Relaxed structures from a DFT study of the reaction SiHCl3* → SiHCl2* + Cl* on Si-terminated IrSi(011) (axes b < a < c) precovered with 5.1 F per nm²

They can include metastable forms and reference structures, such as a clean host or a free molecule. Learned potentials proposed many of the starting structures, and made any amorphous part.

A slab (F8Ir48Si48), relaxed in rev-vdW-DF2 with the first 48 atoms held:
104
Lattice="13.176 0 0 -5.5698 11.9409 0 0 0 25" pbc="T T F"
Si 6.923 2.416 6
Si -0.296 2.818 6
Si 2.237 5.401 6
Si 8.194 5.803 6
Si -2.449 8.386 6
Si 3.507 8.788 6
Si 6.04 11.371 6
Si -1.179 11.774 6
Ir 0.398 0.6 6.788
Ir 4.62 2.107 6.788
Ir 8.888 3.585 6.788
Ir -0.066 5.092 6.788
Ir 4.201 6.571 6.788
Ir 8.423 8.078 6.788
Ir -0.485 9.556 6.788
Ir 3.737 11.063 6.788
Ir 6.696 0.194 7.05
Ir 10.963 1.672 7.05
Ir 2.009 3.179 7.05
Ir 6.277 4.657 7.05
Ir -2.677 6.164 7.05
Ir 1.59 7.643 7.05
Ir 5.812 9.15 7.05
Ir -3.096 10.628 7.05
Si 2.703 0.961 7.837
Si 8.66 1.364 7.837
Si 11.193 3.947 7.837
Si 3.973 4.349 7.837
Si 6.506 6.932 7.837
Si -0.713 7.334 7.837
Si 1.82 9.917 7.837
Si 7.777 10.319 7.837
Si 12.434 0.724 8.916
Si 5.215 1.126 8.916
Si 7.747 3.709 8.916
Si 0.528 4.111 8.916
Si 3.061 6.694 8.916
Si 9.018 7.096 8.916
Si -1.625 9.68 8.916
Si 4.331 10.082 8.916
Ir 10.131 0.415 9.704
Ir 1.222 1.894 9.704
Ir 5.444 3.401 9.704
Ir 9.712 4.879 9.704
Ir 0.758 6.386 9.704
Ir 5.025 7.864 9.704
Ir -3.929 9.371 9.704
Ir 0.339 10.849 9.704
Ir 7.506 1.5 9.879
Ir -1.372 2.959 9.879
Ir 2.82 4.485 9.879
Ir 7.118 5.944 9.879
Ir -1.867 7.47 9.879
Ir 2.432 8.93 9.879
Ir 6.623 10.456 9.879
Ir -2.255 11.914 9.879
Si 3.505 2.267 10.701
Si 9.504 2.642 10.701
Si -1.182 5.252 10.701
Si 4.818 5.627 10.701
Si 7.309 8.237 10.701
Si 0.131 8.613 10.7
Si 2.622 11.223 10.701
Si -4.556 11.598 10.701
Si 0.126 2.086 11.93
Si 6.083 2.489 11.931
Si 8.616 5.072 11.931
Si 1.395 5.474 11.931
Si 3.93 8.057 11.93
Si -3.292 8.459 11.931
Si -0.757 11.042 11.931
Si 5.199 11.445 11.93
Ir 6.85 0.258 12.481
Ir 10.957 1.839 12.482
Ir 2.163 3.243 12.482
Ir 6.27 4.824 12.48
Ir -2.524 6.228 12.482
Ir 1.583 7.81 12.479
Ir 5.966 9.214 12.482
Ir -3.103 10.794 12.481
Ir 4.16 1.306 12.713
Ir 8.357 2.829 12.713
Ir -0.527 4.291 12.713
Ir 3.67 5.814 12.712
Ir 7.962 7.276 12.713
Ir -1.018 8.798 12.711
Ir 3.276 10.262 12.713
Ir 7.473 11.784 12.713
Si 9.049 0.613 13.586
Si 1.858 0.997 13.585
Si 4.362 3.598 13.585
Si 10.347 3.982 13.586
Si -0.323 6.584 13.584
Si 5.66 6.967 13.586
Si 8.166 9.568 13.586
Si 0.974 9.951 13.585
F 9.212 0.587 15.183
F 1.766 1.133 15.182
F 4.525 3.572 15.182
F 10.254 4.118 15.183
F -0.157 6.556 15.181
F 5.569 7.104 15.182
F 8.331 9.542 15.183
F 0.881 10.085 15.181
